Task: estimate the hybrid DFT (HSE06) result for a germanium–vacancy defect pair (GeSi–VSi) in β-silicon nitride (charge -1, spin 1/2, about C1 symmetry, nucleus: Si with 4 N at 1.69 to 1.75 Å, 1.69 Å from the atom with the most spin) (remark: the isotropic part lacks core polarization).
Answer: eigenvalue of A(²⁹Si) closest to zero 24.2 MHz, ²⁹Si A-tensor principal component of second-largest magnitude 28.2 MHz and silicon-29 hyperfine interaction along the principal axis of strongest coupling 29.7 MHz

Q: What does hybrid DFT (HSE06) give for an antimony–zinc defect pair (SbSi–ZnSi) in diamond cubic silicon (charge 0, spin 1/2, about Cs symmetry, nucleus: Si with 4 Si at 2.35 to 2.36 Å, 3.79 Å from the atom with the most spin, mean of 2 alike, the higher in isotropic coupling's size of 2 such) (remark: probably depends on the cell's size; the isotropic part lacks core polarization)?
A: The eigenvalue of A(²⁹Si) closest to zero is -3.30 MHz, the ²⁹Si A-tensor principal component of second-largest magnitude is -3.44 MHz and the silicon-29 hyperfine interaction along the principal axis of strongest coupling is -12.0 MHz.

Q: What does hybrid DFT (HSE06) give for a carbon self-interstitial (C_i) in 3C-silicon carbide (F-43m, cubic) (3C polytype, charge 0, spin 1, about D2d symmetry, nucleus: Si with 4 C at 1.85 to 1.89 Å, 4.37 Å from the atom with the most spin, mean of 8 alike) (remark: the isotropic part lacks core polarization)?
A: The eigenvalue of A(²⁹Si) closest to zero is -6.70 MHz, the ²⁹Si A-tensor principal component of second-largest magnitude is -6.76 MHz and the silicon-29 hyperfine interaction along the principal axis of strongest coupling is -8.98 MHz.

Task: estimate the hybrid DFT (HSE06) result for a tin–fluorine defect pair (Sn_Si–F_i) in low quartz (silicon dioxide) (charge 0, spin 1/2, about C1 symmetry, nucleus: Si with 4 O at 1.59 to 1.68 Å, 1.68 Å from the atom with the most spin) (remark: HSE06, which gave the structure, may spread the hole too far; the isotropic part lacks core polarization).
Answer: eigenvalue of A(²⁹Si) closest to zero 22.7 MHz, ²⁹Si A-tensor principal component of second-largest magnitude 24.0 MHz and silicon-29 hyperfine interaction along the principal axis of strongest coupling 25.1 MHz